We ran DFT (PBEsol) on MgAs2 (I4122) (remark: without LO-TO splitting) and found that its highest zone-center phonon is 295 cm-1.
When silver gallium telluride (AgGaTe2) (P-4m2) is calculated with DFT (r2SCAN), the shear modulus (Hill average) is 16.93 GPa, the Young's modulus (Hill average) is 45.32 GPa, the elastic constant C11 is 74.01 GPa, the elastic constant C12 is 25.24 GPa, the elastic constant C13 is 39.25 GPa and the elastic constant C33 is 65.34 GPa.
We ran HISS on TaNbRu4Ni2 (I4/mmm) and found that its theoretical band gap is 0.00 eV.
When BaPbGa2Al2Se8 (P422) is calculated with hybrid DFT (HSE06), the volume is 27.9 Å³/atom.
We ran hybrid DFT (HSE06) on CaGa2Si2 (P-3m1) (remark: without LO-TO splitting) and found that its highest zone-center phonon is 330 cm-1.
We ran PBEsol+DMFT on SrNiGe3 (I4mm) and found that its theoretical band gap is 0.00 eV.
We ran DFT (PBEsol) on CaInGe (C2/m) and found that its longitudinal speed of sound in a polycrystal is 3.826 km/s, its transverse speed of sound in a polycrystal is 2.012 km/s and its elastic Debye temperature is 233.0 K.
When ZrO2 (P42/nmc) is measured, the thermal conductivity is 2.5 W/(m K) (tetragonal, ceramic, 293 K, Y2O3-stabilised (Y-TZP)). We ran DFT (PBEsol) on tetragonal zirconium dioxide and found that its mean lattice thermal conductivity at 300 K is 5.234 W/(m K), its lattice thermal conductivity across the c axis at 300 K is 5.799 W/(m K), its lattice thermal conductivity along the c axis at 300 K is 4.104 W/(m K) and its mean lattice thermal conductivity at 300 K with a single isotope of each element is 5.251 W/(m K).
When V3W5 (Im-3m) is calculated with DFT (r2SCAN), the density of states within about 0.2 eV of the Fermi level is 0.551 states/eV per atom.
When InCdGaF6 (P312) (+3.6% (0001) biaxial strain, out-of-plane dimension fixed) is calculated with G0W0+BSE, the binding energy of the lowest direct exciton is 0.946 eV, the energy of the lowest bright exciton is 5.539 eV and the refractive index at 589 nm with excitons is 1.574.
When BiSb3S6 (Cm) is calculated with rVV10 (remark: without LO-TO splitting), the highest zone-center phonon is 274 cm-1.
We ran DD-RSH-CAM on K4H2ClBr (P2/m) ((001)-plane biaxial strain: -3%) and found that its theoretical band gap is 6.63 eV.